Within SevenNet-l3i5 (machine-learned potential), a neutral vacancy on the Mg sublattice (site 3 of 3) in Mg3PdCu [Cmcm, orthorhombic] (vs. pure elements, 30 atoms/cell) is found to have a defect formation enthalpy ΔH_f of 1.22 eV.
Within r2SCAN, a neutral Zn vacancy in MoPd6Zn [P4/mmm] (32-atom cell, from the pure elements) is found to have a defect formation enthalpy ΔH_f of 2.30 eV.
Within r2SCAN, a neutral vacancy on the Si sublattice (site 4 of 6) in Si6GeSn5 [Cm, monoclinic] (vs. pure elements, 36 atoms/cell) is found to have a defect formation enthalpy ΔH_f of 0.86 eV.
Within r2SCAN+SOC, a neutral vacancy on the N sublattice (site 1 of 8) in HfTa2Nb5N8 [P1, triclinic] (vs. pure elements, 32 atoms/cell) (remark: doubtful: it includes the strain energy of another functional's geometry) is found to have a defect formation enthalpy ΔH_f of 3.00 eV.
Within rVV10, neutral P on the Zr site (site 3 of 3) in Zr5P2Se4 [C2/m, monoclinic] (vs. pure elements, 33 atoms/cell) is found to have a defect formation enthalpy ΔH_f of 3.52 eV.
Neutral Mn on the Al site in V3Mn2Al2 [R-3m, rhombohedral] (vs. pure elements, 28 atoms/cell) was studied in PBEsol, where its defect formation enthalpy ΔH_f equals 0.45 eV.
Within r2SCAN, neutral Yb on the Zn site (site 2 of 3) in YbZn11 [I41/amd, tetragonal] (Yb-rich case, periodic cell with 24 atoms) (remark: doubtful) is found to have a defect formation enthalpy ΔH_f of 1.68 eV.
Within r2SCAN+SOC, the neutral Ca self-interstitial in CaPtPdAl2 [P4/nmm, tetragonal] (vs. pure elements, 30 atoms/cell) (remark: doubtful: it includes the strain energy of another functional's geometry) is found to have a defect formation enthalpy ΔH_f of 2.80 eV.
A neutral vacancy on the O sublattice (site 1 of 8) in TiGeO4 [Cm, monoclinic] (vs. pure elements, 36 atoms/cell) was studied in HSE06, where its defect formation enthalpy ΔH_f equals 4.24 eV.
Within PBEsol, a neutral vacancy on the Ag sublattice in LaAgOSe [P4/nmm, tetragonal] (vs. pure elements, 32 atoms/cell) is found to have a defect formation enthalpy ΔH_f of 0.58 eV.
A neutral vacancy on the Li sublattice in LiTiNO [Pmmn, orthorhombic] (vs. pure elements, 32 atoms/cell) was studied in HSE06 (remark: doubtful: it includes the strain energy of another functional's geometry), where its defect formation enthalpy ΔH_f equals 4.36 eV.
The neutral Mg self-interstitial in MgZnO2 [Pmc21, orthorhombic] (vs. pure elements, 32 atoms/cell) was studied in SevenNet-0 (machine-learned potential), where its defect formation enthalpy ΔH_f equals 1.78 eV.
Within PBEsol, a neutral vacancy on the Sr sublattice in Rb2SrCaAs2 [P-4m2, tetragonal] (vs. pure elements, 24 atoms/cell) is found to have a defect formation enthalpy ΔH_f of 4.09 eV.
Within MACE-MPA-0 (machine-learned potential), a neutral Cu-on-Li antisite in Li2Cu2TeO6 [C2/m] (33-atom cell, from the pure elements) is found to have a defect formation enthalpy ΔH_f of 3.02 eV.
The neutral Pd self-interstitial in PdTl2F5 [P4/mmm, tetragonal] (vs. pure elements, 32 atoms/cell) was studied in r2SCAN-L (remark: doubtful: it includes the strain energy of another functional's geometry), where its defect formation enthalpy ΔH_f equals 0.92 eV.
A neutral vacancy on the Ni sublattice in double perovskite Sc2MnNiO6 (vs. pure elements, 40 atoms/cell) was studied in r2SCAN+rVV10 (remark: not the ground state; doubtful: it includes the strain energy of another functional's geometry), where its defect formation enthalpy ΔH_f equals 3.68 eV.